Calculated properties

Formula  System  Theory  Remark  Bare-substrate work function [eV]
clean Al(111) single-crystal surface  ordered monolayer of the phosphonic acid C7H9O3P (R-PO(OH)2 → RPO3H* + ½ H2, R = benzyl), 4.84 molecules per square nanometre, with 2 in the computational cell  optB88-vdW on rev-vdW-DF2 geometries  not checked against measurements; noisy by about 0.05 eV  4.21